{"compound": "hydrogen-passivated silicon (001) 2×1 surface with one C neighbour in the top layer, at the nearest equivalent site not bonded to the reaction site", "system": "reaction H* + H* → H2(g) (recombinative desorption) at neighbouring atoms of two dimers in one row (Si-H and Si-H), 2.36 nm² surface cell", "method": "ωB97M-V//r2SCAN+rVV10", "remark": "r2SCAN+rVV10 missed its lab check on barriers", "forward activation energy [eV]": 2.89, "backward barrier from the adsorbed products [eV]": 0.26, "maximum uphill energy along the full pathway through desorption, from any state to any later one [eV]": 2.89}
{"compound": "clean (111) surface of copper", "system": "reaction Ru(EtCp)(NC4H4) → Ru(EtCp)* + NC4H4* (Ru(EtCp)(NC4H4) = (ethylcyclopentadienyl)(pyrrolyl)ruthenium), 0.88 nm² supercell", "method": "optB88-vdW//r2SCAN+rVV10", "remark": "r2SCAN+rVV10 missed its lab check on barriers; a lower, reacted state exists; crowded by its periodic images", "E_TS − E_IS, with the adsorbed state as initial state (IS) [eV]": 1.32}
{"compound": "Cl-passivated Si(110)", "system": "reaction SiH4(g) + Cl* → H* + SiH3Cl(g) (exchange with a surface group; the two bonds swap partners) at a surface Si atom, 1.25 nm² surface cell", "method": "rev-vdW-DF2//r2SCAN+rVV10", "remark": "not checked against measurements; includes the strain of a crowded layer", "surface reaction barrier from the adsorbed reactant, E_act [eV]": 2.20, "relative energy of the transition state (zero = separated reactants) [eV]": 2.03, "backward barrier from the adsorbed products [eV]": 2.74, "maximum uphill energy along the full pathway through desorption, from any state to any later one [eV]": 2.20}
{"compound": "amorphous WO3 slab with a surface OH density of 4.1 per nm², modeling the native oxide on tungsten", "system": "reaction HfCp2Me2 → Hf(C5H5)2Me* + Me* (HfCp2Me2 = bis(cyclopentadienyl)dimethylhafnium), 1.46 nm² supercell", "method": "rev-vdW-DF2//r2SCAN+rVV10", "remark": "r2SCAN+rVV10 missed its lab check on barriers; one patch of a glass that a learned potential made", "E_TS − E_IS, with the adsorbed state as initial state (IS) [eV]": 0.62, "ΔE_TS (vs. separated reactants) [eV]": -0.21}
{"compound": "non-crystalline SiO2 with 4.1 surface OH groups per square nanometer", "system": "reaction CHO2* + H2 → HCOOH + H* at a full inhibitor layer of HCOOH (bound by HCOOH + OH* → CHO2* + H2O; 4.1 per nm²), 1.45 nm² supercell", "method": "rev-vdW-DF2//r2SCAN+rVV10", "remark": "r2SCAN+rVV10 missed its lab check on layers' densities and losses; one patch of a glass that a learned potential made; the slab has a lower form", "E_TS − E_IS, with the adsorbed state as initial state (IS) [eV]": 1.13, "ΔE_TS (vs. separated reactants) [eV]": 1.05, "adsorbed-product state energy with respect to the isolated reactants [eV]": 0.40, "reaction energy between isolated reactants and isolated products [eV]": 0.84, "E_des of the gaseous product [eV]": 0.44}
{"compound": "clean Ge(001)-2×1 whose outermost atomic layer is Si", "system": "reaction PH3(g) → PH2* + H* (dissociative adsorption) at the two atoms of one dimer (bare Si and bare Si), 2.56 nm² surface cell", "method": "RPBE//r2SCAN+rVV10", "remark": "r2SCAN+rVV10 missed its lab check on barriers", "surface reaction barrier from the adsorbed reactant, E_act [eV]": 0.63, "relative energy of the transition state (zero = separated reactants) [eV]": -0.05, "ΔE‡_rev [eV]": 1.68}
{"compound": "uncovered Ir(111) surface", "system": "reaction AlCl3 → AlCl2* + Cl* (dissociative adsorption), 1.02 nm² surface cell", "method": "rev-vdW-DF2//r2SCAN+rVV10", "remark": "r2SCAN+rVV10 missed its lab check on barriers", "surface reaction barrier from the adsorbed reactant, E_act [eV]": 0.34, "relative energy of the transition state (zero = separated reactants) [eV]": -1.54, "ΔE‡_rev [eV]": 0.09}
{"compound": "amorphous Al2O3 with 7.2 OH per nm²", "system": "reaction O-H* + HfCp2Cl2 → O-Hf(C5H5)Cl2* + CpH (HfCp2Cl2 = dichlorobis(cyclopentadienyl)hafnium), 1.11 nm² cell", "method": "ωB97M-V//r2SCAN+rVV10", "remark": "r2SCAN+rVV10 missed its lab check on barriers; one patch of a glass that a learned potential made; the slab has a lower form", "E_TS − E_IS, with the adsorbed state as initial state (IS) [eV]": 1.18, "ΔE_TS (vs. separated reactants) [eV]": -0.34}
{"compound": "a-InGaZnO4", "system": "reaction Ga-O + H2 → Ga-H + H-O of one molecule with one Ga-O bond, at the bond with the most stable TS found", "method": "r2SCAN+rVV10", "remark": "barely checked against measurements; a learned potential made the glass; probably about 0.2 eV too low, to judge by coupled cluster on molecules; the search is unsure in glasses with a metal; reducing the cations instead may be far more favourable; the attacked bond doesn't fully break; includes the molecule's move from another atom, where it may react more easily", "activation energy relative to the molecule's lowest-energy state next to the bond [eV]": 0.11}
{"compound": "bare α-MoO3(010)", "system": "ligand transfer O* + SOCl2 → O-SOCl* + Cl*, which hands Cl to a top Mo atom (originally bonded to 6 O), 1.29 nm² cell", "method": "ωB97M-V//r2SCAN+rVV10", "remark": "not checked against measurements; a lower path may exist; the slab may be too thin", "forward activation barrier starting from the adsorbed reactant [eV]": 2.20, "apparent activation barrier relative to the separated reactants [eV]": 1.91, "activation barrier in the reverse direction [eV]": 0.34, "overall activation barrier (maximum energy increase from any state to a subsequent one) [eV]": 2.20}
{"compound": "H/Ge(001)-(2×1)", "system": "reaction Ge2H6(g) + H* → GeH3* + GeH4(g) (exchange with a surface group; the molecule's Ge atom gives one of its own H atoms to the leaving group, and takes the surface's) at a surface Ge atom, 2.56 nm² surface cell", "method": "ωB97M-V//r2SCAN+rVV10", "remark": "not checked against measurements", "surface reaction barrier from the adsorbed reactant, E_act [eV]": 1.84, "relative energy of the transition state (zero = separated reactants) [eV]": 1.32, "backward barrier from the adsorbed products [eV]": 1.91, "maximum uphill energy along the full pathway through desorption, from any state to any later one [eV]": 1.84}
{"compound": "bare (-111) surface of monoclinic HfO2", "system": "ligand transfer O* + BF3 → O-BF2* + F*, which hands F to a top Hf atom (originally bonded to 6 O), 1.31 nm² surface cell", "method": "RPBE//r2SCAN+rVV10", "remark": "not checked against measurements; a higher saddle may lie on the way; the saddle covers only a later part of the step", "forward activation barrier starting from the adsorbed reactant [eV]": 0.30, "apparent activation barrier relative to the separated reactants [eV]": -0.92}
{"compound": "clean strained-Si (001) surface (2×1, +3.0% in-plane strain)", "system": "reaction Al (adatom) + Si (top layer) → Al (top layer) + Si (adatom) (an adatom's exchange into the top layer), 2.51 nm² surface cell", "method": "r2SCAN+rVV10", "remark": "not checked against measurements; a bare dimer is flat rather than buckled in some state; its electronic state is in doubt; on this stretched face a flat dimer may be lower", "forward activation energy [eV]": 1.07, "ΔE‡_rev [eV]": 1.01}
{"compound": "β2(2×4) GaAs (001) slab with an otherwise bare surface", "system": "reaction PH3(g) + CH3* → PH2* + CH4(g) (exchange with a surface group; the molecule's H atom bonds to the surface group's C atom, and the rest of the molecule stays on the surface) at a surface Ga atom at the trench's edge, co-adsorbed H on an adjacent As, slab supercell with 2.55 nm² surface area per side", "method": "HSE06-D3(BJ)//r2SCAN+rVV10", "remark": "not checked against measurements", "surface reaction barrier from the adsorbed reactant, E_act [eV]": 1.60, "relative energy of the transition state (zero = separated reactants) [eV]": 0.65, "backward barrier from the adsorbed products [eV]": 1.10}
{"compound": "bare Rh(111)", "system": "reaction O2 → O* + O* (dissociative adsorption), 0.99 nm² cell", "method": "r2SCAN+rVV10", "remark": "this method missed its lab check on barriers; r2SCAN+rVV10's magnetism here may be an artefact", "surface reaction barrier from the adsorbed reactant, E_act [eV]": 0.19, "relative energy of the transition state (zero = separated reactants) [eV]": -1.47, "ΔE‡_rev [eV]": 2.99}
{"compound": "bare (110) face of NiAl", "system": "reaction RuCp2 → C10H9Ru* + H* (by C-H scission; RuCp2 = bis(cyclopentadienyl)ruthenium), 0.92 nm² supercell", "method": "r2SCAN+rVV10", "remark": "this method missed its lab check on barriers", "E_TS − E_IS, with the adsorbed state as initial state (IS) [eV]": 0.78, "ΔE_TS (vs. separated reactants) [eV]": 0.13}
{"compound": "model native oxide of Cu: Cu2O(100), bridging OH coverage 5.6 per nm²", "system": "reaction O-H* + CoCp(CO)2 → O-Co(CO)2* + CpH (CoCp(CO)2 = dicarbonyl(cyclopentadienyl)cobalt), 1.43 nm² supercell", "method": "optB88-vdW//r2SCAN+rVV10", "remark": "r2SCAN+rVV10 missed its lab check on barriers; its electronic state is in doubt", "E_TS − E_IS, with the adsorbed state as initial state (IS) [eV]": 1.51, "ΔE_TS (vs. separated reactants) [eV]": 0.68}
{"compound": "amorphous Si3N4 with 4.3×10¹⁴ cm⁻² NH2 and 4.3×10¹⁴ cm⁻² NH", "system": "reaction [C4H10N]H* + RuO4 → [C4H10N]ORuO2(OH)* at a full inhibitor layer of butylamine (bound by BuNH2 → C4H11N*; 1.7 per nm²), 1.16 nm² supercell", "method": "optB88-vdW//r2SCAN+rVV10", "remark": "not checked against measurements; its edge-sharing tetrahedra may be unusually reactive; its electronic state is in doubt; one patch of a glass that a learned potential made; the adsorbed precursor is ionized, so this holds only at about one per cell; the slab has a lower form", "E_TS − E_IS, with the adsorbed state as initial state (IS) [eV]": 1.05}
{"compound": "fluorinated wz-ZnO(10-10), 11.9 F nm⁻²", "system": "ligand transfer F* + SiCl(CH3)3 → Cl* + SiF(CH3)3, which hands Cl to a top Zn atom (originally bonded to 4 F and 1 O), 1.34 nm² surface cell", "method": "r2SCAN+rVV10", "remark": "this method missed its lab check on barriers; the surface is metastable, as it has a lower form", "forward activation barrier starting from the adsorbed reactant [eV]": 0.65, "apparent activation barrier relative to the separated reactants [eV]": -0.06, "backward barrier from the adsorbed product state [eV]": 1.13, "effective activation energy E_a,eff (largest uphill climb from any state to a later one, desorption included) [eV]": 0.65}
{"compound": "otherwise clean GaN(10-10) surface", "system": "reaction CH3* + H* → CH4(g) (recombinative desorption) at two top atoms that surface each other across a trough (Ga-CH3 and N-H), 1.32 nm² surface cell", "method": "ωB97M-V//r2SCAN+rVV10", "remark": "r2SCAN+rVV10 missed its lab check on barriers", "forward activation energy [eV]": 1.74, "backward barrier from the adsorbed products [eV]": 0.84}
{"compound": "clean (110) surface of molybdenum", "system": "reaction MoCl5 → MoCl4* + Cl* at a full inhibitor layer of methanesulfonic acid (bound by MeSO3H → CH3SO3* + ½ H2; 5.9 per nm²), 1.54 nm² supercell", "method": "r2SCAN+rVV10", "remark": "not checked against measurements; the adsorbed precursor is ionized, so this holds only at about one per cell; the inhibitors move aside, over an unknown barrier", "E_TS − E_IS, with the adsorbed state as initial state (IS) [eV]": 2.79}
{"compound": "borophosphosilicate glass (BPSG) with 3 B and 2 P atoms per 14 Si atoms (Si28B6P4O75 cell)", "system": "reaction Si-O + NH3 → Si-NH2 + H-O of one molecule with one Si-O bond, typical-bond average, N = 3", "method": "r2SCAN+rVV10", "remark": "barely checked against measurements; the glass is a bond-switching model; probably about 0.2 eV too low, to judge by coupled cluster on molecules; at some sites a higher saddle may lie on the way; at some sites it includes the molecule's move from another atom, where it may react more easily", "activation energy relative to the molecule's lowest-energy state next to the bond [eV]": 2.31}
{"compound": "bare (100) face of TiN", "system": "reaction C2H5O* + H2 → EtOH + H* at a full inhibitor layer of ethanol (bound by EtOH → C2H5O* + ½ H2; 6.7 per nm²), 1.78 nm² supercell", "method": "r2SCAN+rVV10", "remark": "this method missed its lab check on layers' densities and losses", "E_TS − E_IS, with the adsorbed state as initial state (IS) [eV]": 0.45, "ΔE_TS (vs. separated reactants) [eV]": 0.41, "adsorbed-product state energy with respect to the isolated reactants [eV]": 0.34, "reaction energy between isolated reactants and isolated products [eV]": 2.07, "E_des of the gaseous product [eV]": 1.73}
{"compound": "bare tetragonal W2N(001), of the β-Mo2N type", "system": "reaction SiMe3(NMe2) → SiMe3* + NMe2* (SiMe3(NMe2) = (dimethylamino)trimethylsilane), 1.46 nm² supercell", "method": "rev-vdW-DF2//r2SCAN+rVV10", "remark": "r2SCAN+rVV10 missed its lab check on barriers; a lower path may exist; a structure isn't fully relaxed; its electronic state is in doubt; the slab has a lower form", "E_TS − E_IS, with the adsorbed state as initial state (IS) [eV]": 0.87, "ΔE_TS (vs. separated reactants) [eV]": -0.56}
{"compound": "hydroxylated monoclinic ZrO2(-111), with 4.5 bridging OH per nm²", "system": "reaction C4H9O2* + H* → C4H10O2 at a full inhibitor layer of butanal (bound by butanal + H* → C4H9O*; 3.0 per nm²), 1.33 nm² cell", "method": "ωB97M-V//r2SCAN+rVV10", "remark": "r2SCAN+rVV10 missed its lab check on layers' densities and losses; the reference surface relaxed to a lower form", "barrier height [eV]": 1.14, "reaction energy excluding product desorption [eV]": 0.86, "reaction energy ΔE, products fully separated [eV]": 2.76, "E_des of the gaseous product [eV]": 1.91}
{"compound": "amorphous Hf2Si2O5N2", "system": "reaction Si-N + H2O → Si-OH + H-N of one molecule with one Si-N bond, mean over 3 typical bonds", "method": "r2SCAN on r2SCAN+rVV10 geometries", "remark": "barely checked against measurements; a learned potential made the glass; probably about 0.2 eV too low, to judge by coupled cluster on molecules; the search is unsure in glasses with a metal; many such bonds gave no path; at some sites the attacked bond doesn't fully break; includes the molecule's move from another atom, where it may react more easily; at some sites a higher saddle may lie on the way", "activation energy relative to the molecule's lowest-energy state next to the bond [eV]": 2.71}
{"compound": "Pt(111), with a quarter layer of O in fcc hollows (2×2)", "system": "etch step HF(g) → F (on 1 Pt) + H (on 1 O) (HF splitting its H-F bond, starting over Pt and O), 1.07 nm² surface cell", "method": "rev-vdW-DF2//r2SCAN+rVV10", "remark": "not checked against measurements; its electronic state is in doubt", "forward activation barrier starting from the adsorbed reactant [eV]": 0.30, "apparent activation barrier relative to the separated reactants [eV]": 0.09, "activation barrier in the reverse direction [eV]": 0.15, "overall activation barrier (maximum energy increase from any state to a subsequent one) [eV]": 0.30}
{"compound": "hydroxylated β-Ga2O3(010) with 5.8 terminal and 5.8 bridging OH/nm²", "system": "reaction O-H* + ZrCl4 → O-ZrCl3* + HCl (first ligand exchange), 1.37 nm² surface cell", "method": "rev-vdW-DF2//r2SCAN+rVV10", "remark": "r2SCAN+rVV10 missed its lab check on barriers; other bonds change too", "surface reaction barrier from the adsorbed reactant, E_act [eV]": 0.84, "relative energy of the transition state (zero = separated reactants) [eV]": -1.24, "backward barrier from the adsorbed products [eV]": 0.36, "maximum uphill energy along the full pathway through desorption, from any state to any later one [eV]": 0.88}
{"compound": "non-crystalline Ta2O5 with 4.7 surface OH groups per square nanometer", "system": "reaction O-H* + Ru(dmpd)2 → O-Ru(dmpd)* + Hdmpd (Ru(dmpd)2 = bis(2,4-dimethylpentadienyl)ruthenium), 1.27 nm² supercell", "method": "rev-vdW-DF2//r2SCAN+rVV10", "remark": "r2SCAN+rVV10 missed its lab check on barriers; a higher saddle may lie on the way; one patch of a glass that a learned potential made; the slab has a lower form", "E_TS − E_IS, with the adsorbed state as initial state (IS) [eV]": 0.47, "ΔE_TS (vs. separated reactants) [eV]": -0.64}
{"compound": "clean (0001) surface of cobalt", "system": "reaction AlMe2(OiPr) → C5H12AlO* + H* (by C-H scission; AlMe2(OiPr) = isopropoxodimethylaluminium), 0.84 nm² supercell", "method": "optB88-vdW//r2SCAN+rVV10", "remark": "r2SCAN+rVV10 missed its lab check on barriers", "E_TS − E_IS, with the adsorbed state as initial state (IS) [eV]": 0.43, "ΔE_TS (vs. separated reactants) [eV]": -1.26}
{"compound": "clean (0001) surface of ruthenium", "system": "reaction MeSH → CH3S* + H* (by C-H scission; MeSH = methanethiol), 1.01 nm² supercell", "method": "optB88-vdW//r2SCAN+rVV10", "remark": "r2SCAN+rVV10 missed its lab check on barriers", "E_TS − E_IS, with the adsorbed state as initial state (IS) [eV]": 0.72, "ΔE_TS (vs. separated reactants) [eV]": -0.75}